Computed values

crystal & symmetry & system & method & remark & result \\
\hline
4-atom silver cluster supported on the bare (10-10) surface of wurtzite ZnO & - & lowest form found, unreacted with the surface & HSE06+D3(BJ)//r2SCAN+rVV10 & the same calculation in r2SCAN+rVV10 missed its lab check & energy released per atom when isolated adatoms aggregate into the cluster (positive if exothermic) 0.86 eV; binding energy per atom relative to free atoms (positive = bound) 1.99 eV; energy cost of dividing into two surface-bound clusters with 2 and 2 atoms 0.37 eV \\
amorphous In-Ga-Zn-O (In:Ga:Zn = 2:3:1) & - & Ga atom (bonded to 4 O; 3.32 Å from the defect) at interstitial H (charge +1; as a hydroxyl; nearest metals In at 2.7 Å, In at 2.8 Å, In at 2.9 Å, In at 2.9 Å and In at 3.0 Å) & HSE06 on r2SCAN geometries & such values missed their lab check; a learned potential made the glass & ⁷¹Ga NMR quadrupolar coupling parameter C_Q 12.2 MHz \\
amorphous indium gallium oxide with an atomic In:Ga ratio of 1:1 & - & In atom (bonded to 7 O; to 6 O without the defect; 3.21 Å from the defect) at interstitial H (charge +1; as a hydroxyl; nearest metals Ga at 2.4 Å, In at 2.7 Å, Ga at 3.0 Å, Ga at 3.0 Å and In at 3.1 Å) & r²SCAN & not checked against measurements; a learned potential made the glass; without the cell's charged background, about 0.2 eV higher per unit of positive charge; with the core hole its sign may differ & initial-state chemical shift of the In 1s binding energy from its mean in the defect-free film 0.29 eV; ΔE$_B$(In 1s, initial state) with respect to the same site in the defect-free cell 0.25 eV \\
4H-SiC & P63mc & Cl on C's site next to interstitial H, 4H polytype, charge +1, C1 symmetry, local vibrational mode: the 2nd highest of 3, a bend or wag of H across its bond to Si & HSE06 at r2SCAN's lattice & - & mode frequency (harmonic) 1413 1/cm \\
monoclinic HfO2 & P21/c & interstitial Ir, net spin 1 μB at charge 0 and 0 μB at charge -1, in a metastable form at charge -1 & HSE & one charge is never the lowest (negative U); from an extrapolated curve; such barriers missed their lab check, and real ones can be far lower & electron capture barrier E$_b$ (classical, CCD, initial charge state q = 0) 0.03 eV \\
single gas-phase pair of neutral Ge and La atoms & - & lowest electronic state found, relative to the separate atoms & scalar-relativistic ωB97M-V & not checked against measurements & interaction energy at a separation of 2.2 Å -1.523 eV; interaction energy at a separation of 2.4 Å -2.225 eV \\
Ru(tmm)(CO)3 adsorbed on Ru(0001) precovered with 7.5 NH per nm² & - & 1.59 nm² cell, tmm: trimethylenemethane & r2SCAN+rVV10//rev-vdW-DF2 & the same calculation in rev-vdW-DF2 missed its lab check on clean surfaces & ΔE$_{ads}$ (negative for stable adsorption) -3.32 eV \\
CC(CF$_3$)O_ads on rhodium (211) & - & - & rev-vdW-DF2 & - & net atoms-in-molecules (AIM) charge of the adsorbate -0.84 e; ΔΦ upon adsorption (1 adsorbate per 1.07 nm²) 0.36 eV; largest harmonic frequency of the adsorbed species 1238 1/cm \\
O interstitial defect in a low-density amorphous InGaZnO$_4$ network (4.75 g cm⁻³) & - & at a site where it rests at charge 0 as a peroxide ion, with O bonded to Ga at 1.91 Å, In at 2.21 Å, and O bonded to Zn at 2.06 Å, In at 2.22 Å & DD-PBE0 & a learned potential made the glass; not checked against measurements, and a related check on crystals missed; one site in one model & (2-/0) defect level below the bottom of the conduction band 1.70 eV; (2-/0) defect level above the top of the valence band 2.08 eV \\
second intermediate in the aqueous cleavage of the Ge-O bond of Ge(OH)3-OSiH3 (a cluster model of SiGe's oxide) by two HF & - & 3 further explicit waters, etchant at 1 mol/L, its parts already together, associative path; at this point: adduct & B3LYP-D4/C-PCM & - & Ge–O distance to the leaving group 1.782 Å; interatomic distance between Ge and F in the new bond 1.850 Å; angle subtended at the central atom by the added group and the leaving group 93 degrees \\
MnP-type nickel monosilicide & - & aluminum incorporated on the silicon sublattice & r²SCAN & not checked against measurements & V$_{rel}$ 1.6 Å³; slope of the defect formation energy versus biaxial strain in the (001) plane (tensile positive) -19 meV/%; slope of defect formation energy vs. axial tensile strain, uniaxial stress in the [100] direction -6 meV/% \\
gaseous Si(nBu)Cl2 & - & name: butyldichlorosilicon & r2SCAN-D4//ωB97X-D3(BJ) & not checked against measurements & vertical ionization potential 8.09 eV; adiabatic IP 6.80 eV; electron affinity (vertical) 1.08 eV; anion vertical detachment energy 2.71 eV \\
Si-terminated C54-TiSi$_2$(111) with an adlayer of CH$_3$O & - & 1.36 nm² cell & optB88-vdW//rev-vdW-DF2 & not checked against measurements; the surface itself rearranges; may be far too high, as forms that rebuild the surface were set aside & average formation energy per adsorbate at a coverage of 11.7 nm⁻², relative to gas-phase CH$_4$, H$_2$O and H$_2$ 0.23 eV \\
In$_2$O$_3$ (amorphous) & - & O atom (neighbours In at 2.01 Å (which has 5 O), In at 2.06 Å (5 O), In at 2.12 Å (6 O); 2.94 Å from the defect) at an O vacancy (charge +2; the missing O was bonded to 4 In; nearest metals In at 2.5 Å, In at 2.6 Å, In at 2.6 Å, In at 2.8 Å and In at 3.3 Å) & LAK with a full core hole on r2SCAN geometries & such values missed their lab check; a learned potential made the glass & shift in the O K-edge absorption threshold with respect to the same atom without the defect -0.16 eV; ΔE$_{centroid}$ (O K-edge XAS, relative to the same atom without the defect) 0.30 eV \\
alpha-quartz SiO2 & P3221 & vacancy of O next to a vacancy of Si, charge -1, spin 1/2, about C1 symmetry, nucleus: O with 2 Si at 1.60 to 1.65 Å, 2.7 Å from the atom with the most spin & HSE & - & p contribution to the site's PAW-sphere spin magnetisation 0.007 electrons \\
gaseous XeF3 & - & name: xenon trifluoride & ωB97M-V//ωB97X-D3(BJ) & spin-contaminated & weight of F-centered 2p orbitals in the vertical-ionization hole orbital 79 %; weight of Xe-centered 5p orbitals in the vertical-ionization hole orbital 18 %; r.m.s. radius of the orbital that loses an electron on vertical ionisation 1.4 Å \\
amorphous phase of Si$_2$N$_2$O & - & reaction Si-O + NH3 → Si-NH2 + H-O of one molecule with one Si-O bond, at one 1.61 Å bond picked as typical, with the attacked Si bonded to 1 O and 3 N, and the leaving O to 2 Si at an angle of 163° to the bond & r2SCAN on r2SCAN+rVV10 geometries & the same calculation in r2SCAN+rVV10 missed its lab check on reaction energies; a learned potential made the glass; other bonds change too & ΔE$_r$ with respect to the isolated gas molecule and the empty glass host (exothermic if < 0) 1.35 eV \\
IrF6 adsorbed on Ir(111) precovered with 11.6 Al per nm² & - & 1.03 nm² cell & r2SCAN+rVV10//rev-vdW-DF2 & the same calculation in rev-vdW-DF2 missed its lab check on clean surfaces; the surface itself rearranges; an adsorbed state may be short-lived; it may split as it lands; the search may have missed a lower arrangement of the layer; it binds differently on the clean surface & coverage-induced change in adsorption energy from the clean surface (positive if weaker) -4.56 eV \\
borophosphosilicate glass with three B and two P to 14 Si (modelled as Si28B6P4O75) & - & one Xe atom, at one cell's bottleneck, in a ring of 7 Si, 1 B and 8 O atoms, centred 1.62 Å from the nearest atom of the undisturbed glass, closest contact Xe to B 2.68 Å & transition-state theory on r2SCAN+rVV10 & not checked against measurements; the glass is a bond-switching model; uncertain by an order of magnitude or more; a real film may be far more permeable & base-10 logarithm of the gas permeability of that cell in mol/(m·s·Pa) at 25 °C in the dilute limit -64.7; base-10 logarithm of the gas permeability of that cell in mol/(m·s·Pa) at 200 °C in the dilute limit -46.2; base-10 logarithm of the gas permeability of that cell in mol/(m·s·Pa) at 400 °C in the dilute limit -36.8; base-10 logarithm of the gas permeability of that cell in mol/(m·s·Pa) at 900 °C in the dilute limit -27.2 \\
AlN (aluminum nitride) & - & arsenic incorporated on the aluminum sublattice, in its lowest form at each charge & HSE & not checked against measurements & relaxation volume in charge state 0 7.2 Å³; formation energy sensitivity to equibiaxial tensile strain in the (001) plane for the defect with charge 0, ∂E$_{form}$/∂ε -8 meV/%; strain coefficient of the formation energy for uniaxial stress along [100], tension positive, charge state q = 0 -3 meV/% \\
HBr/β-Ga$_2$O$_3$(010) adsorption system, bare surface & - & coverage 0.73 per nm², reacted: split into Br (on Ga) and H (on O), 1 Br-H bond opened & RPBE-D3//r2SCAN+rVV10 & not checked against measurements; the surface is metastable, as it has a lower form; other products may be lower & E$_{ads}$ for reactive adsorption from the gas phase (negative if exothermic) -2.45 eV \\
atomic Cl adsorbed on GaN(0001), with three Cl for every four top Ga atoms & - & coverage 0.95 per nm², reacted: on 1 Ga, Cl came loose from the slab, and in the surface 4 Ga-Cl bonds opened and 1 Ga-Cl bond formed & rev-vdW-DF2//r2SCAN+rVV10 & not checked against measurements; the slab has an unscreened polarization field; other products may be lower & E$_{ads}$ for reactive adsorption from the gas phase (negative if exothermic) -1.24 eV \\
gas-phase reaction MoOCl4 + Si(OCH3)(OSiH3)3 → MoO(OSi(OSiH3)3)Cl3 + CH3Cl & - & second reactant: a molecular model of a methoxy group; surface modeled: silica & ωB97X-D3(BJ) & the new group bends back onto the metal, which a surface may not allow & Δ$_r$S(298 K, 1 bar) -51.5 J/(mol K); change in zero-point energy on reaction -0.2 kJ/mol \\
the gas-phase ion-pair formation e⁻ + TeO2F → TeOF⁺ + O⁻ + e⁻ & - & - & ωB97M-V//ωB97X-D3(BJ) & not checked against measurements & E$_{th}$ (thermochemical, 0 K) 10.45 eV \\
gas-phase reaction Ru(EtCp)Et(CO)2 → RuEt(CO)2 + EtCp & - & - & CCSD(T)//PBE0-D3(BJ) & not checked against measurements & bond dissociation enthalpy (BDE) at 298 K 397.2 kJ/mol \\
gaseous RuCpEt(CO)2 & - & name: dicarbonyl(cyclopentadienyl)(ethyl)ruthenium & ωB97M-V//ωB97X-D3(BJ) & - & proportion of C 2p character in the extra electron's orbital in the optimised anion structure 45 %; proportion of Ru 4d character in the extra electron's orbital in the optimised anion structure 26 %; proportion of O 2p character in the extra electron's orbital in the optimised anion structure 15 %; proportion of C 2s character in the extra electron's orbital in the optimised anion structure 9 %; fraction of the excess-electron orbital not spanned by the occupied free-atom shells at the anion equilibrium geometry 5 %; rms radius of the anion orbital holding the extra electron after geometry relaxation 2.1 Å \\
cubic Laves phase LaPt$_2$ & - & r2SCAN structure & HSE & - & resistivity–mean free path product, constant-λ approximation 27.3 ×10⁻¹⁶ Ω m² \\
SiCl$_2$* ⟶ SiCl* + Cl* at the Si-terminated (011) facet of PtSi (lattice constants b < a < c) & - & - & RPBE//rev-vdW-DF2 & - & activation energy (E$_a$) relative to the adsorbed reactant state 0.47 eV; energy of the activated complex relative to the reactant in the gas phase -0.91 eV \\
amorphous gallium zinc oxide with an atomic Ga:Zn ratio of 1:2 & - & Ga atom (neighbours O at 1.79, 1.84 and 1.86 Å; H at 1.65 Å; nearest metal Zn at 2.98 Å; 1.65 Å from the defect) at an O vacancy holding one H (charge +1; as H on metal; the missing O was bonded to 2 Ga and 1 Zn; nearest metals Ga at 1.8 Å, Zn at 1.9 Å, Zn at 2.5 Å, Ga at 3.2 Å and Zn at 3.6 Å) & r2SCAN ΔSCF & not checked against measurements; a learned potential made the glass; includes a lasting rearrangement of the glass; without the cell's charged background, about 0.2 eV higher per unit of positive charge & Ga 2p core-level binding energy shift relative to the Ga average in the defect-free film -0.07 eV \\
amorphous Si$_3$N$_4$, surface groups: 4.3 NH$_2$/nm² + 4.3 NH/nm² & - & 1-hexyne adsorbed, 1.16 nm² cell & r2SCAN+rVV10 & one patch of a glass that a learned potential made; the slab has a lower form & shortest distance from the molecule's H to the surface's N 2.19 Å; net Bader charge of the adsorbed molecule -0.01 e \\
clean Si(001)-2×1 & - & reaction GeH4(g) → GeH3* + H* (dissociative adsorption) at neighbouring atoms of two dimers in one row (bare Ge and bare Ge), 2.36 nm² cell & transition-state theory on rev-vdW-DF2//r2SCAN+rVV10 & r2SCAN+rVV10 missed its lab check on barriers; a state with two lone dangling bonds may have a lower, spin-polarized form & common logarithm of the rate constant in s⁻¹ for the adsorbed reactant to cross the barrier at 800 °C 9.3; common logarithm of the rate constant in s⁻¹ for the adsorbed reactant to cross the barrier at 1000 °C 9.7 \\
clean Mo(110) surface & - & reaction Mo(MeCp)(CO)2(NO) → O* + C8H7MoNO2* (Mo(MeCp)(CO)2(NO) = dicarbonyl(methylcyclopentadienyl)(nitrosyl)molybdenum) at a full inhibitor layer of butanethiol (bound by BuSH → C4H9S* + ½ H2; 5.9 per nm²), less one molecule per cell,, 1.54 nm² cell, gas at 10 Pa & transition-state theory on optB88-vdW//r2SCAN+rVV10 & not checked against measurements; from a constrained structure, not a true saddle; the inhibitors move aside, over an unknown barrier; the rate leaves out the wait in a deeper state, so may be far too fast; the top may be a constrained point on the way into the layer; with estimated vibrations & activation energy of the reaction from the adsorbed state, from the local Arrhenius slope at 250 °C 1.17 eV; log10 of the forward rate constant from the adsorbed state (s⁻¹) at 250 °C 0.8; log10 of the reverse rate constant in s⁻¹ at 250 °C -30.0; log10 of the reactive uptake coefficient at 250 °C -12.5 \\